First-principles data

DD-RSH-CAM gives a Cr dopant on a Si site in alpha-silicon nitride (Wyckoff position 6c, coordinated by 4 N at an average distance of 1.74 Å) (remark: less sure for a partly filled d or f shell; this method missed its lab check) an E(+/0) - E_VBM of 0.55 eV, an E_CBM - E(+/0) of 6.70 eV, an E(0/−) - E_VBM of 2.96 eV and an E_CBM - E(0/−) of 4.29 eV.
rev-vdW-DF2 gives Ti(N(CH3)2)2(CH3)Cl adsorbed on Al-terminated Al3Ti(110) (remark: this method missed its lab check) a reaction energy of formation from solid titanium and the gases CH4, NH3, HCl and H2 of 0.04 eV.